When tetragonal Ba1 O6 Pb1 Sn2 (P4/mmm, #123) is calculated with PBEsol, the average volume per atom is 13.8 Å³/atom.
We ran HSE06@PBE on monoclinic ordered In0.75Al0.25N (Pm, #6) and found that its calculated band gap is 1.35 eV.
When PbCd4S5 (C2/m) is calculated with PBEsol, the electron effective mass m* is 0.28 m0.
When trigonal Cd1 Cu2 O3 (P3m1, #156) is calculated with MACE-MPA-0 (machine-learned potential), the elastic constant C44 is 8.43 GPa.